{"compound": "the gas-phase dissociation Ni(CO)2(py)⁺ → Ni(CO)2⁺ + pyridine", "system": "py: pyridine", "method": "ωB97M-V//ωB97X-D3(BJ)", "remark": "not checked against measurements; far from the other functionals; the double hybrid and the other functionals disagree", "fragmentation energy at 0 K [eV]": 2.17}
{"compound": "substrate-free ZrO2 film 5 cation layers thick, cut parallel to the (101) plane of the tetragonal P42/nmc crystal", "system": "indexed on a 3.6 × 3.6 × 5.2 Å cell, with 1 HF taken up on each face per 45 Å² cell", "method": "r²SCAN+rVV10", "remark": "not checked against measurements; sensitive to the arrangement of H; the k-mesh can miss a band edge", "electron affinity measured from the bulk EC to the mean of the two surface vacuum levels [eV]": 3.24}
{"compound": "monoclinic HfO2", "space_group": "P21/c, No. 14", "system": "silicon-on-hafnium substitution next to a lutetium-on-hafnium substitution, charge -1, C1 symmetry, local vibrational mode: the highest of 2, mainly a stretch of O-Si", "method": "DFT-r2SCAN", "remark": "its lab check passed, but had no case like this", "harmonic frequency ω [cm⁻¹]": 966, "ω_harm (defect ²⁸Si → ³⁰Si) [cm⁻¹]": 960, "ω_harm (¹⁶O→¹⁸O, one O at 1.63 Å from defect Si) [cm⁻¹]": 926}
{"compound": "N substituting for O, with H added, near the a-Al2O3/a-InGaZn4O7 interface", "system": "6.4 Å into the amorphous InGaZn4O7 from interface 1", "method": "HISS", "remark": "one site in one model; a metastable level in HSE06; the glass itself may hold the carrier; includes a wider rearrangement of the stack; the same calculation in HSE06 missed its lab check", "(+2/+1) charge transition level above the VBM of amorphous InGaZn4O7 [eV]": 2.46}
{"compound": "TaP", "space_group": "I41md", "system": "free-standing 1.14 nm thick (001) film, 8 atomic layers, unlike faces with the top one Ta-terminated, 300 K, current along the less conductive in-plane <100> axis", "method": "DFT-r2SCAN", "remark": "not checked against measurements; magnetic here, unlike the bulk, perhaps spuriously; functionals differ widely on its moments", "width-normalised ballistic conductance for a chemical potential shift of -0.2 eV [G₀/nm]": 5.94, "width-normalised ballistic conductance for a chemical potential shift of -0.1 eV [G₀/nm]": 4.92, "width-normalised ballistic conductance for a chemical potential shift of +0.1 eV [G₀/nm]": 3.30, "width-normalised ballistic conductance for a chemical potential shift of +0.2 eV [G₀/nm]": 3.64}
{"compound": "Al0.67Sc0.33N (wurtzite), Ga content 8.33% of cation sites", "system": "(0001) film at +2% biaxial strain, one quasi-random Al28Sc16Ga4N48 cell", "method": "r²SCAN+rVV10", "remark": "this method missed its lab check", "ε∞ perpendicular to c": 5.12, "electronic dielectric constant along [0001]": 5.40}
{"compound": "protonolysis reaction SiF4(g) + HCOOH(g) → SiF3OCHO(g) + HF(g)", "method": "CCSD(T)//ωB97X-D3(BJ)", "enthalpy of reaction at 298 K [kJ mol⁻¹]": 55.0}
{"compound": "gaseous MoBr(CO)4⁺", "system": "singlet, cation of: bromotetracarbonylmolybdenum", "method": "ωB97X-D3(BJ)", "remark": "a ground state's spin is unsure", "Mo–Br interatomic distance [angstrom]": 2.355, "shortest Mo–C bond length (central atom to ligand) [angstrom]": 2.007, "max. central atom-ligand distance d(Mo-C) [angstrom]": 2.085, "smallest bromine–molybdenum–carbon angle [degrees]": 98, "largest Br–Mo–C bond angle [degrees]": 141, "smallest angle subtended at molybdenum by two bonded carbon atoms [degrees]": 73}
{"compound": "an isolated pair of neutral Cl and Sc atoms", "system": "lowest electronic state found, head-on collision, by centre-of-mass energy", "method": "scalar-relativistic Hartree-Fock", "remark": "not checked against measurements", "classical turning point at 1000 eV [angstrom]": 0.4634, "classical turning point at 3000 eV [angstrom]": 0.3015}
{"compound": "CH3Cl(ads) → CH3(ads) + Cl(ads) on the Mo(111) surface", "method": "RPBE//rev-vdW-DF2", "remark": "not checked against measurements", "ΔE_rxn (species adsorbed separately) [eV]": -2.04}
{"compound": "SiF3N(CH3)2 adsorbed on Si-terminated CoSi2(111)", "method": "detailed balance with unit sticking on r²SCAN+rVV10//rev-vdW-DF2", "remark": "the same calculation in rev-vdW-DF2 missed its lab check on binding energies", "lg(k_des/s⁻¹) at T = 200 °C": 11.4, "lg(k_des/s⁻¹) at T = 300 °C": 12.4, "lg(k_des/s⁻¹) at T = 400 °C": 13.0}
{"compound": "the gas-phase dissociative ionization e⁻ + AgBr → Ag + Br⁺ + 2 e⁻", "method": "CCSD(T)//ωB97X-D3(BJ)", "remark": "not checked against measurements; includes a large, rough spin-orbit shift", "thermodynamic threshold (T = 0 K) [eV]": 14.43}
{"compound": "the bcc Mo(110) / about 4 Å of melt-quenched Mo2O5 / bcc Mo(110) junction", "system": "the lowest in energy of 3 small samples, listed from the bottom up, close-packed rows parallel", "method": "DFT-r2SCAN", "remark": "a learned potential made the glass; the film has reacted with the leads", "net Bader charge per unit area of the lower Mo [e/nm²]": 8.8, "total Bader net charge of the Mo2O5 divided by cross-sectional area [e/nm²]": -15.7, "net charge per unit area of the top Mo from Bader analysis [e/nm²]": 6.9}
{"compound": "clean GaAs(001) with the β2(2×4) reconstruction", "system": "neutral Si atom on Ga's site, 2.55 nm² cell", "method": "HSE06-D3(BJ)//r²SCAN+rVV10", "remark": "r2SCAN+rVV10 missed its lab check; the reference has a trapped carrier, so it depends on that one's depth", "segregation energy from the sixth atomic layer to the second atomic layer (a fourfold site) (negative if favourable) [eV]": -0.32, "segregation energy from the sixth atomic layer to the second atomic layer (a threefold site) (negative if favourable) [eV]": -0.21}
{"compound": "bare Cu(111)", "system": "reaction Ru(tmm)(CO)3 → Ru(tmm)(CO)2* + CO* (Ru(tmm)(CO)3 = tricarbonyl(trimethylenemethane)ruthenium) at a full inhibitor layer of methanesulfonic acid (bound by MeSO3H → CH3SO3* + ½ H2; 5.4 per nm²), less one molecule per cell,, 1.48 nm² cell, gas at 10 Pa", "method": "transition-state theory on optB88-vdW//r²SCAN+rVV10", "remark": "not checked against measurements; from a constrained structure, not a true saddle; the inhibitors move aside, over an unknown barrier; the product can fall back, so it assumes a further step that takes 1 s; the reference layer relaxed to a lower form; with estimated vibrations", "base-10 logarithm of the per-site net rate in s⁻¹ at 150 °C, assuming no competing reactions": -18.6, "base-10 logarithm of the per-site net rate in s⁻¹ at 250 °C, assuming no competing reactions": -16.6, "base-10 logarithm of the per-site net rate in s⁻¹ at 350 °C, assuming no competing reactions": -16.0}
{"compound": "Si dangling bond (backed by three O) with added H near the interface of SiO2 on Si(110)", "system": "4.3 Å into the amorphous SiO2 from interface 2", "method": "DFT-HSE06", "remark": "one site in one model; a lower structure may be missing; this method missed its lab check", "E(products) − E(reactants) for passivation by atom exchange with molecular H2, with εF at silicon midgap [eV]": -1.70}
{"compound": "Pca2₁ ZrO2 with 6.25% Ce on the cation sites", "system": "clamped to the polar phase's (111) plane at +2% biaxial strain, in its own lowest orientation, one quasi-random Zr30Ce2O64 cell", "method": "r²SCAN+rVV10", "Ce effective coordination number": 6.6, "d_mean(Ce), bond length [angstrom]": 2.275, "Zr effective coordination number": 6.6, "d_mean(Zr), bond length [angstrom]": 2.156, "O effective coordination number": 3.3, "d_mean(O), bond length [angstrom]": 2.162}
{"compound": "α-cristobalite SiO2(101) slab terminated by 4.9 single Si–OH groups per nm² of surface", "system": "etch step (*CH2)(*O)2SiF + HF(g) + HF(g) → (*CH2)(*O)SiF2 + *OH + HF(g) (HF breaking the Si-O back bond, with a second HF as the proton's relay; CH2 in place of one of the site's O neighbours), 1.63 nm² cell", "method": "r²SCAN+rVV10", "Si-F distance at the transition state (a bond that the reaction forms) [Å]": 1.98, "F-H distance at the transition state (a bond that the reaction forms) [Å]": 1.14, "O-H distance at the transition state (a bond that the reaction forms) [Å]": 1.06, "F-H distance at the transition state (a bond that the reaction breaks, shorter of two) [Å]": 1.12, "F-H distance at the transition state (a bond that the reaction breaks, longer of two) [Å]": 1.38, "scissile Si–O bond length in the transition structure [angstrom]": 1.75}
{"compound": "beta-Si3N4", "system": "oxygen at an interstitial site next to a carbon-on-nitrogen substitution, charge -1, on the N site with 3 Si at 1.73 to 1.74 Å, atom: Si with 3 N at 1.72 to 1.74 Å and 1 C at 1.84 Å, 1.8 Å from the defect", "method": "DFT-r2SCAN", "ground-state q_Bader(Si) [e]": 3.00, "change in Si Bader charge relative to the perfect crystal [e]": -0.08}
{"compound": "gas-phase protolysis MoCp(CO)2(NO) + HCl → MoCl(CO)2(NO) + CpH", "method": "ωB97X-D3(BJ)", "Mo–C interatomic distance for the bond that reacts in the first reactant [angstrom]": 2.34, "MBO(Mo–C) for the reacting bond in the first reactant": 1.78, "Hirshfeld charge q_Mo in reactant 1 [e]": 0.36, "H–Cl interatomic distance for the bond undergoing reaction in the second reactant [angstrom]": 1.28, "H–Cl Mayer bond order in the second reactant (reacting bond)": 0.99}
{"compound": "gas-phase dissociation Ga(allyl)Me2 → Ga(allyl)Me + CH3", "method": "r²SCAN-D4//ωB97X-D3(BJ)", "remark": "not checked against measurements", "BDE(0 K) [eV]": 2.92}
{"compound": "BH2F* on W(110)", "method": "detailed balance with unit sticking on RPBE//rev-vdW-DF2", "remark": "the same calculation in rev-vdW-DF2 missed its lab check on binding energies", "lg(k_des/s⁻¹) at T = 200 °C": -1.1, "lg(k_des/s⁻¹) at T = 300 °C": 2.0, "lg(k_des/s⁻¹) at T = 400 °C": 4.2}
{"compound": "aqueous species In(C2H3O3)(H2O)4²⁺", "system": "octahedral, singlet, ligand bound by 1 alcohol OH and 1 carboxyl O, protonated at coordinated alcohol O; ligand, in any protonation state: glycolate", "method": "B3LYP-D4/C-PCM with no outer waters", "indium–carboxyl oxygen bond length [angstrom]": 2.117, "bond length from In to the ligand's alcohol OH [Å]": 2.234, "distance from In to the nearest coordinated water oxygen [angstrom]": 2.191, "longest In–O(aqua) distance [angstrom]": 2.215}
{"compound": "atomic Cl adlayer on Si-terminated hexagonal MoSi2(10-11)", "system": "1.07 nm² cell", "method": "optB88-vdW//rev-vdW-DF2", "remark": "not checked against measurements; the surface itself rearranges; at best metastable in rev-vdW-DF2; may be far too high, as forms that rebuild the surface were set aside", "mean energy of formation per adsorbate from Cl2(g) at 13.1 per nm² [eV]": -1.48}
{"compound": "amorphous Ta2O5 surface bearing 4.7 OH groups per nm²", "system": "reaction O-[C3H9Si]* + HfCl4 → O-HfCl3* + [C3H9Si]Cl at a full inhibitor layer of (dimethylamino)trimethylsilane (bound by SiMe3(NMe2) + H* → SiC3H9* + C2H7N; 3.9 per nm²), 1.27 nm² cell, gas at 10 Pa", "method": "transition-state theory on HSE06-D3(BJ)//r²SCAN+rVV10", "remark": "not checked against measurements; a higher saddle may lie on the way; one patch of a glass that a learned potential made; the slab has a lower form; with estimated vibrations", "base-10 logarithm of the per-site net rate in s⁻¹ at 150 °C, assuming no competing reactions": -23.5, "base-10 logarithm of the per-site net rate in s⁻¹ at 250 °C, assuming no competing reactions": -19.1, "base-10 logarithm of the per-site net rate in s⁻¹ at 350 °C, assuming no competing reactions": -16.1}
{"compound": "dissociative electron attachment to gas-phase BH(PH3) producing BH⁻ and PH3", "method": "PBE0-D3(BJ)//ωB97X-D3(BJ)", "remark": "not checked against measurements", "thermodynamic threshold (T = 0 K) [eV]": 1.00}
{"compound": "HfN (hafnium nitride)", "space_group": "Fm-3m, No. 225", "system": "H randomly substituted for N, 2.9 per 100 lattice sites, or 6% of the N sites", "method": "DFT-PBEsol", "shortest H–H distance [angstrom]": 3.20, "minimum H–N nearest-neighbor distance [angstrom]": 3.14, "minimum H–Hf nearest-neighbor distance [angstrom]": 2.19, "shortest N–N distance [angstrom]": 3.13, "minimum N–Hf nearest-neighbor distance [angstrom]": 2.19, "shortest Hf–Hf distance [angstrom]": 3.12}
{"compound": "a-In2O3", "system": "O atom (bonded to 3 In at 2.04 to 2.09 Å), defect-free, quenched sample 2", "method": "DFT-r2SCAN", "remark": "such values missed their lab check; a learned potential made the glass", "nuclear quadrupole coupling constant C_Q of ¹⁷O [MHz]": 5.32, "quadrupolar asymmetry": 0.46}
{"compound": "second transition state in the aqueous oxidation of the In-As bond of In(OH)2(H2O)-AsH2 (a cluster model of InAs) by HO2⁻", "system": "3 further explicit waters, etchant at 1 mol/L, multistep oxidation; at this point: In-As breaks", "method": "ωB97M-V/SMD//B3LYP-D4", "WBI(In–As_leaving)": 0.32, "IAO-derived charge of the indium center [e]": 1.47, "IAO atomic charge on the departing As atom [e]": 0.68}
{"compound": "gaseous cyclohexanone", "method": "ωB97X-D3(BJ)", "zero-point energy [eV]": 4.149}
{"compound": "wurtzite GaN with 18.8% Zn on the cation sublattice compensated by V_N on 6.25% of N sites", "system": "stress-free, one quasi-random Ga39Zn9N45 cell", "method": "DFT-PBEsol", "remark": "not checked against measurements; the gap is narrow, which makes responses unsure", "vL along c at constant D [km s⁻¹]": 7.24}
{"compound": "the gas-phase dissociation MeSO3H⁺ → CH2SO2OH⁺ (as loosely held pieces) + H", "system": "parent molecule: methanesulfonic acid", "method": "ωB97M-V//ωB97X-D3(BJ)", "remark": "not checked against measurements; DFT may falsely share the charge between the ion's pieces", "fragmentation energy at 0 K [eV]": 0.27}